{"formula": "AlCoMn", "sg": "I4mm", "xc": "r2SCAN", "computed energy gap [eV]": 0.00}
{"formula": "Fm-3m Au(111) grown on Pnnm FeAs2(010)", "xc": "r2SCAN+rVV10", "shortest interatomic distance across the interface [Å]": 2.46, "interface dipole Δ [eV]": 0.222}
{"formula": "P-6m2 MoC(11-20) on a R-3c Ga2O3(0001) substrate", "xc": "r2SCAN+rVV10 with HSE06 band edges", "remark": "this method failed a lab check: a barrier's change between two metals on one substrate", "barrier height ΦBn [eV]": 1.35, "barrier height ΦBp [eV]": 3.29}
{"formula": "1L-MoTeSe/1L-HfS2", "xc": "r2SCAN+rVV10 with HSE06 band edges", "remark": "this method failed a lab check: barrier for holes", "hole barrier from HfS2 into MoTeSe [eV]": -1.06}
{"formula": "Fm-3m MgO(100)/Pnma ThS2(100)", "xc": "r2SCAN+rVV10 with HSE06 band edges", "hole barrier from MgO into ThS2 [eV]": 0.406, "electron barrier from ThS2 into MgO [eV]": 5.45}
{"formula": "P41212 MgAs4(101)/F-43m GaAs(100), fit 2", "xc": "r2SCAN+rVV10 with HSE06 band edges", "hole barrier from MgAs4 into GaAs [eV]": -0.572, "electron barrier from GaAs into MgAs4 [eV]": -0.475}
{"formula": "GaInAg2Te4", "sg": "I-4", "xc": "r2SCAN", "formation enthalpy [eV/atom]": -0.36}
{"formula": "R-3 CrBr3(0001)/P63/mmc WSe2(0001)", "xc": "r2SCAN+rVV10 with HSE06 band edges", "hole barrier from CrBr3 into WSe2 [eV]": -2.18, "electron barrier from WSe2 into CrBr3 [eV]": -0.592}
{"formula": "Fm-3m Xe(100) on Pm-3m Ca3BiN(100)", "xc": "r2SCAN+rVV10 with HSE06 band edges", "hole barrier from Xe into Ca3BiN [eV]": -6.24, "electron barrier from Ca3BiN into Xe [eV]": 0.0211}
{"formula": "Pm-3m TiRu(111) grown on P63/mmc Ti(0001)", "xc": "r2SCAN+rVV10", "separation work [J m-2]": 5.25, "shortest interatomic distance across the interface [Å]": 2.30, "work function difference (TiRu minus Ti) [eV]": -0.416}
{"formula": "Im-3m Na(100) on P63/mmc NiSb(10-11), fit 3", "xc": "r2SCAN+rVV10", "separation work [J m-2]": 1.41, "shortest interatomic distance across the interface [Å]": 2.82, "work function difference (Na minus NiSb) [eV]": -1.78}
{"formula": "1L-MoSeTe/1L-WS2", "xc": "r2SCAN+rVV10", "interface binding energy [meV/Å^2]": 17.7, "interlayer distance [Å]": 3.68, "interface dipole Δ [eV]": -0.0857}
{"formula": "bilayer of ScCl3", "xc": "r2SCAN+rVV10", "interfacial work of separation [J m-2]": 0.165, "interfacial shear stiffness [GPa/nm]": 9.83, "interlayer gap d_gap (nucleus to nucleus) [Å]": 3.05}
{"formula": "P63/mmc AuSn(0001) on P-3m1 Er2O2Se(0001)", "xc": "r2SCAN+rVV10", "shortest interatomic distance across the interface [Å]": 2.23}
{"formula": "Pnma K2SO4(100) on P63/mmc MoS2(0001)", "xc": "r2SCAN+rVV10", "separation work [J m-2]": 0.180, "shortest interatomic distance across the interface [Å]": 3.26, "interface dipole Δ [eV]": -0.224}
{"formula": "Pm-3m BaNbO3(111) grown on I4/mcm Nb5Si3(101)", "xc": "r2SCAN+rVV10", "separation work [J m-2]": 3.40, "shortest interatomic distance across the interface [Å]": 2.12, "work function difference (BaNbO3 minus Nb5Si3) [eV]": 0.103}
{"formula": "Ga0.5In0.5P/In0.5Al0.125Ga0.375As0.6875P0.3125 heterojunction, strained to GaAs (001)", "xc": "HSE06+SOC", "electron barrier from Ga0.5In0.5P into In0.5Al0.125Ga0.375As0.6875P0.3125 [eV]": -0.277, "hole barrier from Ga0.5In0.5P into In0.5Al0.125Ga0.375As0.6875P0.3125 [eV]": -0.432, "computed band gap of Ga0.5In0.5P [eV]": 1.92, "computed band gap of In0.5Al0.125Ga0.375As0.6875P0.3125 [eV]": 1.21}
{"formula": "1L-CdI2/1L-HfNCl", "xc": "r2SCAN+rVV10", "interface binding energy [meV/Å^2]": 10.8, "interlayer distance [Å]": 3.59, "interface dipole Δ [eV]": 0.0371}
{"formula": "P-4m2 AlInP2(100) [zincblende (110)] grown on Fm-3m NaCl(100), fit 2", "xc": "r2SCAN+rVV10", "separation work [J m-2]": 0.389, "shortest interatomic distance across the interface [Å]": 2.33, "interface dipole Δ [eV]": 1.46}
{"formula": "P21/m ZrSe3(001) grown on Fd-3m Bi2Sn2O7(110)", "xc": "r2SCAN+rVV10", "separation work [J m-2]": 0.263, "shortest interatomic distance across the interface [Å]": 3.01, "interface dipole Δ [eV]": -0.612}
{"formula": "GaN covered by a-Al0.6Si0.4O1.24N0.31", "xc": "r2SCAN with hybrid band edges", "remark": "a learned potential made the glass", "valence band offset (VBO, barrier for holes from GaN into Al0.6Si0.4O1.24N0.31) [eV]": 0.547}
{"formula": "P4/nmm NaMgAs(101) grown on I4/mmm Pr2O2Te(101), fit 3", "xc": "r2SCAN+rVV10", "separation work [J m-2]": 1.03, "shortest interatomic distance across the interface [Å]": 1.92, "interface dipole Δ [eV]": 0.892}
{"formula": "I41/amd Sn(100) on P63/mmc Ta2AlC(0001), fit 2", "xc": "r2SCAN+rVV10", "separation work [J m-2]": 3.29, "shortest interatomic distance across the interface [Å]": 2.79, "work function difference (Sn minus Ta2AlC) [eV]": -1.06}
{"formula": "Fd-3m ZnAl2O4(100) grown on F-43m InP(100), fit 2", "xc": "r2SCAN+rVV10", "shortest interatomic distance across the interface [Å]": 2.15, "interface dipole Δ [eV]": 0.756}